Task: estimate the rev-vdW-DF2 result for NiMnSb2S6 (space group C2).
Answer: density of states within about 0.2 eV of the Fermi level 0.504 states/eV per atom, spin polarisation near the Fermi level 15.66 % and largest spin moment on one atom 2.449 μB

Task: estimate the DFT (PBE) result for Be3NBi (space group Pmmm).
Answer: density of states within about 0.2 eV of the Fermi level 0.281 states/eV per atom

Task: estimate the WC result for In2AuSb2 (space group P-1) (+0.75% biaxial strain in the (001) plane).
Answer: density of states within about 0.2 eV of the Fermi level 0.387 states/eV per atom

Task: estimate the rSCAN result for TiGe (space group P6_3/mmc).
Answer: density of states within about 0.2 eV of the Fermi level 0.278 states/eV per atom

Task: estimate the DFT (PBEsol) result for Fe3GaB (space group Pm-3m) (remark: doubtful).
Answer: density of states within about 0.2 eV of the Fermi level 0.779 states/eV per atom

Q: What does r2SCAN meta-GGA give for SrCaAl2O6 (space group P4/mmm) (-1.5% uniaxial strain along [001])?
A: The density of states within about 0.2 eV of the Fermi level is 0.610 states/eV per atom.

Q: What does DFT (PBEsol) give for ordered W0.5Mo0.5Sb (space group P-6m2)?
A: The density of states within about 0.2 eV of the Fermi level is 0.538 states/eV per atom and the mean Fermi velocity is 4.817 10⁵ m/s.

Q: What does r2SCAN meta-GGA give for BiAu2 (space group P6_3/mmc)?
A: The density of states within about 0.2 eV of the Fermi level is 0.349 states/eV per atom.

Q: What does revTPSS give for Co4C2AsCl (space group P-6m2) (at 8 GPa)?
A: The density of states within about 0.2 eV of the Fermi level is 0.393 states/eV per atom.

Task: estimate the DFT (PBEsol) result for Cu3Au-type Cu3Pt.
Answer: density of states within about 0.2 eV of the Fermi level 0.458 states/eV per atom

Q: What does DFT (PBE) give for MoAs (space group P63/mmc)?
A: The density of states within about 0.2 eV of the Fermi level is 0.505 states/eV per atom and the mean Fermi velocity is 5.191 10⁵ m/s.

Task: estimate the rev-vdW-DF2 result for PtSeTe (space group P3m1) (-2.4% biaxial strain in the (10-10) plane).
Answer: density of states within about 0.2 eV of the Fermi level 0.348 states/eV per atom, energy relative to the unstrained cell 9.666 meV/atom and mean in-plane stress, positive in tension -2.926 GPa

Task: estimate the r2SCAN meta-GGA result for InTi2S3 (space group P-3m1).
Answer: density of states within about 0.2 eV of the Fermi level 0.544 states/eV per atom

Task: estimate the LAK result for Al5Ta3 (space group Pmmm) (+2.4% biaxial strain in the (010) plane).
Answer: density of states within about 0.2 eV of the Fermi level 0.411 states/eV per atom

Q: What does revTPSS give for NiRu3GeSi3 (space group Pm) (on the lattice of Pt3NiGeSi3)?
A: The density of states within about 0.2 eV of the Fermi level is 0.749 states/eV per atom.

Task: estimate the rev-vdW-DF2 result for GeSiCSn (space group P3m1).
Answer: density of states within about 0.2 eV of the Fermi level 0.442 states/eV per atom and mean Fermi velocity 7.353 10⁵ m/s

Q: What does DFT (PBE) give for VZrHfTe6 (space group P3m1) (+3% uniaxial strain along [1-100])?
A: The density of states within about 0.2 eV of the Fermi level is 0.472 states/eV per atom, the spin polarisation near the Fermi level is 41.20 % and the largest spin moment on one atom is 1.966 μB.

Task: estimate the PBE+U result for ZnMnO2 (space group Pmc2_1) (-3% biaxial strain in the (001) plane) (remark: doubtful).
Answer: density of states within about 0.2 eV of the Fermi level 0.008 states/eV per atom

Q: What does DFT (PBEsol) give for SnTiC2 (space group R-3m) (-3.6% biaxial strain in the (0001) plane)?
A: The density of states within about 0.2 eV of the Fermi level is 0.246 states/eV per atom, the mean Fermi velocity is 5.234 10⁵ m/s, the energy relative to the unstrained cell is 48.87 meV/atom and the mean in-plane stress, positive in tension is -18.87 GPa.

Task: estimate the DFT (PBEsol) result for CuCaOS (space group Pmmm) (at 10 GPa) (remark: doubtful).
Answer: density of states within about 0.2 eV of the Fermi level 0.229 states/eV per atom

Q: What does WC+SOC give for NaCl-type InTe (at 1 GPa)?
A: The density of states within about 0.2 eV of the Fermi level is 0.484 states/eV per atom.

Task: estimate the DFT-LDA result for VMoS4 (space group P-6m2) (-2.4% biaxial strain in the (0001) plane).
Answer: density of states within about 0.2 eV of the Fermi level 0.487 states/eV per atom and largest spin moment on one atom 0.000 μB

Q: What does DFT-LDA give for AlV2C MAX phase (space group P6_3/mmc) (-1.2% uniaxial strain along [11-20])?
A: The density of states within about 0.2 eV of the Fermi level is 0.531 states/eV per atom, the energy relative to the unstrained cell is 1.766 meV/atom and the uniaxial stress, positive in tension is -4.043 GPa.

Task: estimate the rVV10 result for MoCrSe6 (space group Pm) (at 4.5 GPa).
Answer: density of states within about 0.2 eV of the Fermi level 0.359 states/eV per atom